With transition-state theory on PBEsol with r²SCAN+rVV10's prefactor, we obtain for a single Ru adatom on Cu(100) with Ni in a quarter of its top layer (remark: not checked against measurements; the added element's arrangement is assumed; the prefactor is assumed, and may be tenfold off) a rate constant kex(25 °C) per path for exchange with a surface atom of 9.9 s⁻¹, a rate constant kex(100 °C) per path for exchange with a surface atom of 2200 s⁻¹, a rate constant kex(250 °C) per path for exchange with a surface atom of 1e+06 s⁻¹ and a rate constant kex(400 °C) per path for exchange with a surface atom of 3e+07 s⁻¹.

With transition-state theory on RPBE with r²SCAN+rVV10's prefactor, we obtain for one W adatom on W(110) with substitutional Si at x = 0.25 in the first atomic layer (remark: not checked against measurements; the added element's arrangement is assumed; the prefactor is assumed, and may be tenfold off) a rate constant kex(25 °C) per path for exchange with a surface atom of 11000 s⁻¹, a rate constant kex(100 °C) per path for exchange with a surface atom of 580000 s⁻¹, a rate constant kex(250 °C) per path for exchange with a surface atom of 5.1e+07 s⁻¹ and a rate constant kex(400 °C) per path for exchange with a surface atom of 6.1e+08 s⁻¹.